BEEF-vdW on rev-vdW-DF2 geometries run on clean copper (111) surface, ordered monolayer of the phosphonic acid C4H11O3P (R-PO(OH)2 → RPO3H* + ½ H2, R = butyl), 4.55 molecules per nm², 1 per cell (remark: this kind of calculation missed its lab check; such changes were mostly too negative) finished: change in work function on coating = -0.99 eV